{"compound": "Ba2 O21 Sr5 Ta4 V2", "space_group": "R32", "method": "r2SCAN", "largest hopping integral in the frontier d bands [eV]": 0.284, "variation in orbital energy among the frontier d orbitals [eV]": 0.04, "energy width W of the d bands nearest the Fermi level [eV]": 1.35, "electronic dimensionality from the connectivity of the dominant hopping integrals": 2}
{"compound": "VO2", "space_group": "Pbcn", "method": "r2SCAN", "largest hopping integral in the frontier d bands [eV]": 0.333, "variation in orbital energy among the frontier d orbitals [eV]": 0.45, "energy width W of the d bands nearest the Fermi level [eV]": 2.24, "electronic dimensionality from the connectivity of the dominant hopping integrals": 3}
{"compound": "Er2 O36 Ru12 Sr3", "space_group": "R-3m", "method": "r2SCAN", "largest hopping integral in the frontier d bands [eV]": 0.488, "variation in orbital energy among the frontier d orbitals [eV]": 0.32, "energy width W of the d bands nearest the Fermi level [eV]": 2.38, "electronic dimensionality from the connectivity of the dominant hopping integrals": 2}
{"compound": "NbSiSe3", "space_group": "R-3", "method": "r2SCAN", "largest hopping integral in the frontier d bands [eV]": 0.547, "variation in orbital energy among the frontier d orbitals [eV]": 0.36, "energy width W of the d bands nearest the Fermi level [eV]": 2.32, "electronic dimensionality from the connectivity of the dominant hopping integrals": 2}
{"compound": "Na2 Nb1 Se3", "space_group": "P-1", "method": "r2SCAN", "largest hopping integral in the frontier d bands [eV]": 0.751, "variation in orbital energy among the frontier d orbitals [eV]": 0.05, "energy width W of the d bands nearest the Fermi level [eV]": 2.09, "electronic dimensionality from the connectivity of the dominant hopping integrals": 0.00}